formula, space group, theory, volume [Å³ per atom]
Zn2Ba3O5, Pbcn, DFT (r2SCAN), 17.4
Ni3CoScAs4, Pm, r2SCAN+rVV10, 14.6
Nb2Fe2Lu2Sr3As2N6S, I4/mmm, DFT (r2SCAN), 16.8
Mo3ZrB2C2, Amm2, DFT (r2SCAN), 11.0
TiCoYI7, P-1, r2SCAN+U+rVV10, 37.6
Sn2Ti, Fddd, DFT (r2SCAN), 22.4
HfGa2ZnS6, C2, r2SCAN+rVV10, 21.6
VLi2N2, P42/nmc, DFT (r2SCAN), 9.6
TaMg3O5, P1, DFT (r2SCAN), 10.3
Cr3Ti2S6, R-3, DFT (r2SCAN), 16.5
SnMgTl2Te4, I-42m, r2SCAN+rVV10, 32.7
Mn2PdBi2, P2/m, r2SCAN+rVV10, 22.5
Fe3MoO6, R-3, hybrid DFT (HSE06), 10.9
ZnCr, Fd-3m, DFT (r2SCAN), 14.3
ScFeO3, Pnma, DFT (r2SCAN), 10.2
CoCu2GeAs3, P-1, r2SCAN+rVV10, 15.6